DFT results

formula & functional & remark & thermochemical threshold energy at 0 K [eV] \\
\hline
the gas-phase dissociative ionization e⁻ + GaHEt2 → GaEt2⁺ + H + 2 e⁻ & CCSD(T)//ωB97X-D3(BJ) & not checked against measurements & 9.25 \\